First-principles data

[r²SCAN+rVV10] WSe2 in P63/mmc, 2H polytype, in shear on (0001) along [2-1-10], other stresses relaxed: shortest W–Se bond length at peak stress among bonds present in the unstrained crystal = 2.53 Å, length of the longest original W–Se bond at the stress maximum = 2.53 Å